TlAlF4 (P4/mmm) was studied in DFT-HSE06, where its calculated minimum direct band gap equals 5.54 eV.
Within DFT-HSE06, monoclinic K₂Cd₂O₃ (P2₁/c, no. 14) is found to have a calculated minimum direct band gap of 1.93 eV.
tetragonal BeGa₂Se₄ (I4̄, no. 82) was studied in HSE06+D3, where its calculated minimum direct band gap equals 2.96 eV, its theoretical density equals 5.17 g/cm³ and its E_compound − E_competing phases equals -13 meV/atom.
tetragonal ZnGaAlSe₄ (I4̄, no. 82) was studied in DFT-HSE06, where its calculated minimum direct band gap equals 2.80 eV.
Within DFT-HSE06, rhombohedral yttrium oxychloride is found to have a calculated minimum direct band gap of 6.28 eV.
Within DFT-HSE06, orthorhombic TlAlO₂ (Ima2, no. 46) is found to have a calculated minimum direct band gap of 3.80 eV, a theoretical density of 7.25 g/cm³ and an E_compound − E_competing phases of -1 meV/atom.
hexagonal NaLuO₂ (P6₃/mmc, no. 194) was studied in DFT-HSE06, where its calculated minimum direct band gap equals 5.30 eV.
Ag3PO4 (P-43n) was studied in DFT-HSE06, where its calculated minimum direct band gap equals 1.91 eV.
cubic boron arsenide (F4̄3m, no. 216) was studied in HSE06+D3, where its calculated minimum direct band gap equals 4.15 eV, its theoretical density equals 5.40 g/cm³ and its E_compound − E_competing phases equals -17 meV/atom. Measurements on it find a smallest direct gap of 4.12 eV (298 K, ellipsometry) and a density of 5.22 g/cm³.
Tl2Sn3O7 (P-1) was studied in DFT-HSE06, where its calculated minimum direct band gap equals 3.00 eV and its bandgap calculated with spin–orbit coupling (SOC) equals 2.83 eV.
Within DFT-HSE06, hexagonal lead(II) iodide (PbI₂) (P6₃/mmc, no. 194) is found to have a calculated minimum direct band gap of 3.02 eV. When PbI2 (P-3m1) is measured, the band gap is 2.34 eV (298 K).
tetragonal silver tungsten sulfide (Ag₂WS₄) (I4̄2m, no. 121) was studied in DFT-HSE06, where its calculated minimum direct band gap equals 2.49 eV.
rhombohedral BiIO₆ (R3, no. 146) was studied in DFT-HSE06, where its calculated minimum direct band gap equals 2.75 eV.
Within DFT-HSE06, Na2(NO2)(NO3) (C2) is found to have a calculated minimum direct band gap of 4.69 eV.
Within DFT-HSE06, Li2PdCl6 (P-31m) is found to have a calculated minimum direct band gap of 2.91 eV.
Within HSE06+D3, tetragonal copper tungsten selenide (Cu₂WSe₄) (I4̄2m, no. 121) is found to have a calculated minimum direct band gap of 2.10 eV, a theoretical density of 6.68 g/cm³ and an E_compound − E_competing phases of 91 meV/atom.